gaseous GeI3 was studied in PBE0-D3(BJ), where its Ge-I distance (centre to ligand) equals 2.536 Å, its intrinsic atomic orbital charge on the central Ge equals 0.27 e and its Bader charge on the central Ge equals 0.84 e.